{"formula": "HfPo", "sg": "P6₃/mmc", "xc": "r²SCAN", "⟨V_Bader⟩(Hf) [Å^3]": 18.4, "⟨V_Bader⟩(Po) [Å^3]": 32.4}
{"formula": "Au₆ZnAl₂", "sg": "Fmmm", "xc": "r²SCAN", "⟨V_Bader⟩(Au) [Å^3]": 20.8, "⟨V_Bader⟩(Zn) [Å^3]": 10.9, "⟨V_Bader⟩(Al) [Å^3]": 6.0}
{"formula": "SrMnO3", "sg": "C2221", "xc": "r2SCAN+U", "⟨V_Bader⟩(Sr) [Å^3]": 15.7, "⟨V_Bader⟩(Mn) [Å^3]": 6.5, "⟨V_Bader⟩(O) [Å^3]": 12.1}
{"formula": "PbNbS₂", "sg": "P6₃/mmc", "xc": "r²SCAN", "⟨V_Bader⟩(Pb) [Å^3]": 29.6, "⟨V_Bader⟩(Nb) [Å^3]": 13.2, "⟨V_Bader⟩(S) [Å^3]": 22.8}
{"formula": "C14H18Br2N2", "sg": "P1", "xc": "r2SCAN+rVV10", "⟨V_Bader⟩(C) [Å^3]": 9.9, "⟨V_Bader⟩(H) [Å^3]": 6.0, "⟨V_Bader⟩(N) [Å^3]": 10.7, "⟨V_Bader⟩(Br) [Å^3]": 43.0}
{"formula": "ordered Hf₂.₅Ti₂.₅Sn₃", "sg": "Amm2", "xc": "r²SCAN", "⟨V_Bader⟩(Hf) [Å^3]": 18.8, "⟨V_Bader⟩(Ti) [Å^3]": 12.6, "⟨V_Bader⟩(Sn) [Å^3]": 27.7}
{"formula": "Mn₄GeSe₈", "sg": "R3̄m", "xc": "r²SCAN", "⟨V_Bader⟩(Mn) [Å^3]": 10.8, "⟨V_Bader⟩(Ge) [Å^3]": 16.1, "⟨V_Bader⟩(Se) [Å^3]": 29.0}
{"formula": "Sr₃Pd₂Bi₃", "sg": "Cmcm", "xc": "r2SCAN+rVV10", "⟨V_Bader⟩(Sr) [Å^3]": 20.7, "⟨V_Bader⟩(Pd) [Å^3]": 27.2, "⟨V_Bader⟩(Bi) [Å^3]": 37.2}
{"formula": "PdCuAg₁₄", "sg": "Amm2", "xc": "r²SCAN", "⟨V_Bader⟩(Pd) [Å^3]": 17.7, "⟨V_Bader⟩(Cu) [Å^3]": 13.6, "⟨V_Bader⟩(Ag) [Å^3]": 17.0}
{"formula": "RhVO4", "sg": "Pnc2", "xc": "r²SCAN", "⟨V_Bader⟩(Rh) [Å^3]": 11.4, "⟨V_Bader⟩(V) [Å^3]": 6.5, "⟨V_Bader⟩(O) [Å^3]": 10.6}
{"formula": "La₂Cu₄Zn₃Al", "sg": "P4̄m2", "xc": "r²SCAN", "⟨V_Bader⟩(La) [Å^3]": 22.4, "⟨V_Bader⟩(Cu) [Å^3]": 18.6, "⟨V_Bader⟩(Zn) [Å^3]": 16.8, "⟨V_Bader⟩(Al) [Å^3]": 13.2}
{"formula": "BaZn₂Si₂", "sg": "I4/mmm", "xc": "r²SCAN", "⟨V_Bader⟩(Ba) [Å^3]": 24.4, "⟨V_Bader⟩(Zn) [Å^3]": 16.4, "⟨V_Bader⟩(Si) [Å^3]": 22.5}
{"formula": "C₁₆H₁₇ClN₄OS", "sg": "P1̄", "xc": "r2SCAN+rVV10", "⟨V_Bader⟩(C) [Å^3]": 9.2, "⟨V_Bader⟩(H) [Å^3]": 5.7, "⟨V_Bader⟩(O) [Å^3]": 16.5, "⟨V_Bader⟩(N) [Å^3]": 15.7, "⟨V_Bader⟩(S) [Å^3]": 33.5, "⟨V_Bader⟩(Cl) [Å^3]": 29.8}
{"formula": "Ca₂Ir₂Ge₂C", "sg": "C2/m", "xc": "r²SCAN", "⟨V_Bader⟩(Ca) [Å^3]": 13.4, "⟨V_Bader⟩(Ir) [Å^3]": 22.9, "⟨V_Bader⟩(Ge) [Å^3]": 21.0, "⟨V_Bader⟩(C) [Å^3]": 12.7}
{"formula": "VCoNiZn", "sg": "F4̄3m", "xc": "r²SCAN", "⟨V_Bader⟩(V) [Å^3]": 9.8, "⟨V_Bader⟩(Co) [Å^3]": 12.7, "⟨V_Bader⟩(Ni) [Å^3]": 12.9, "⟨V_Bader⟩(Zn) [Å^3]": 11.4}
{"formula": "Zr₁₀Al₃Sb₃", "sg": "P6̄2m", "xc": "r²SCAN", "⟨V_Bader⟩(Zr) [Å^3]": 18.5, "⟨V_Bader⟩(Al) [Å^3]": 24.3, "⟨V_Bader⟩(Sb) [Å^3]": 29.8}
{"formula": "YZr₃Zn₈", "sg": "P3m1", "xc": "r²SCAN", "⟨V_Bader⟩(Y) [Å^3]": 15.8, "⟨V_Bader⟩(Zr) [Å^3]": 17.6, "⟨V_Bader⟩(Zn) [Å^3]": 17.2}
{"formula": "TiRh₃Ga₂", "sg": "Cmmm", "xc": "r²SCAN", "⟨V_Bader⟩(Ti) [Å^3]": 9.0, "⟨V_Bader⟩(Rh) [Å^3]": 17.2, "⟨V_Bader⟩(Ga) [Å^3]": 11.5}
{"formula": "ScZrGe", "sg": "I4/mmm", "xc": "r²SCAN", "⟨V_Bader⟩(Sc) [Å^3]": 12.7, "⟨V_Bader⟩(Zr) [Å^3]": 19.1, "⟨V_Bader⟩(Ge) [Å^3]": 28.1}
{"formula": "NpHAt₂", "sg": "R3m", "xc": "r2SCAN+rVV10", "⟨V_Bader⟩(Np) [Å^3]": 21.7, "⟨V_Bader⟩(H) [Å^3]": 8.4, "⟨V_Bader⟩(At) [Å^3]": 44.6}
{"formula": "V₂WRh₉", "sg": "P4/mmm", "xc": "r²SCAN", "⟨V_Bader⟩(V) [Å^3]": 9.2, "⟨V_Bader⟩(W) [Å^3]": 12.9, "⟨V_Bader⟩(Rh) [Å^3]": 14.7}
{"formula": "KSr2Nb3O9", "sg": "P-3m1", "xc": "r²SCAN", "⟨V_Bader⟩(K) [Å^3]": 15.9, "⟨V_Bader⟩(Sr) [Å^3]": 16.4, "⟨V_Bader⟩(Nb) [Å^3]": 9.5, "⟨V_Bader⟩(O) [Å^3]": 13.1}
{"formula": "Ag₂HgSeCl₂", "sg": "Cmc2₁", "xc": "r2SCAN+rVV10", "⟨V_Bader⟩(Ag) [Å^3]": 20.8, "⟨V_Bader⟩(Hg) [Å^3]": 23.5, "⟨V_Bader⟩(Se) [Å^3]": 26.7, "⟨V_Bader⟩(Cl) [Å^3]": 25.7}
{"formula": "ZrCu₂Ge₂", "sg": "I4/mmm", "xc": "r²SCAN", "⟨V_Bader⟩(Zr) [Å^3]": 15.4, "⟨V_Bader⟩(Cu) [Å^3]": 12.8, "⟨V_Bader⟩(Ge) [Å^3]": 18.0}
{"formula": "Ra₂YbSbO₆", "sg": "Fm3̄m", "xc": "r²SCAN", "⟨V_Bader⟩(Ra) [Å^3]": 24.8, "⟨V_Bader⟩(Yb) [Å^3]": 11.9, "⟨V_Bader⟩(Sb) [Å^3]": 8.9, "⟨V_Bader⟩(O) [Å^3]": 13.6}
{"formula": "Cs₂PuB₂O₇", "sg": "C2/c", "xc": "r2SCAN+U", "⟨V_Bader⟩(Cs) [Å^3]": 35.7, "⟨V_Bader⟩(Pu) [Å^3]": 14.3, "⟨V_Bader⟩(B) [Å^3]": 1.8, "⟨V_Bader⟩(O) [Å^3]": 17.0}
{"formula": "C19H15N3OS", "sg": "P21", "xc": "r2SCAN+rVV10", "⟨V_Bader⟩(C) [Å^3]": 10.5, "⟨V_Bader⟩(H) [Å^3]": 6.3, "⟨V_Bader⟩(O) [Å^3]": 17.2, "⟨V_Bader⟩(N) [Å^3]": 15.9, "⟨V_Bader⟩(S) [Å^3]": 26.5}
{"formula": "MgAu₄In", "sg": "Cmmm", "xc": "r²SCAN", "⟨V_Bader⟩(Mg) [Å^3]": 5.8, "⟨V_Bader⟩(Au) [Å^3]": 22.1, "⟨V_Bader⟩(In) [Å^3]": 15.4}
{"formula": "Na3LiH4", "sg": "Cmmm", "xc": "r²SCAN", "⟨V_Bader⟩(Na) [Å^3]": 9.4, "⟨V_Bader⟩(Li) [Å^3]": 4.1, "⟨V_Bader⟩(H) [Å^3]": 16.8}
{"formula": "La₃PtN", "sg": "Pnma", "xc": "r²SCAN", "⟨V_Bader⟩(La) [Å^3]": 23.8, "⟨V_Bader⟩(Pt) [Å^3]": 36.5, "⟨V_Bader⟩(N) [Å^3]": 15.8}
{"formula": "La2O2Se", "sg": "I4/mmm", "xc": "r²SCAN", "⟨V_Bader⟩(La) [Å^3]": 20.1, "⟨V_Bader⟩(O) [Å^3]": 13.4, "⟨V_Bader⟩(Se) [Å^3]": 36.5}
{"formula": "Na₂LiScCl₆", "sg": "R3", "xc": "r²SCAN", "⟨V_Bader⟩(Na) [Å^3]": 9.5, "⟨V_Bader⟩(Li) [Å^3]": 3.9, "⟨V_Bader⟩(Sc) [Å^3]": 9.7, "⟨V_Bader⟩(Cl) [Å^3]": 32.7}